half-Heusler NiTiSb, constrained to the NiMnSb lattice by LDA → net spin moment 0.0 μB per atom
layered Li2MnO3 (C2/m), -1.6% uniaxial strain along [010] by LDA → net spin moment 0.0 μB per atom
strontium vanadium oxide SrV4O10 (P-1) by PBE+U → net spin moment 0.1 μB per atom
tantalum chromium nitride TaCrN2 (Pmm2), constrained to the TaWN2 lattice by PW91 → net spin moment 0.2 μB per atom
GdPtHgAg intermetallic (F-43m) by PBEsol+U → net spin moment 1.8 μB per atom
monoclinic MnSb2S4 by r2SCAN+rVV10 → net spin moment 0.7 μB per atom
Br2 Cu3 O4 Sr2 (I4/mmm) by vdW-DF → net spin moment 0.0 μB per atom
Co1 O4 Si1 Tl2 (Pc) by r2SCAN → net spin moment 0.4 μB per atom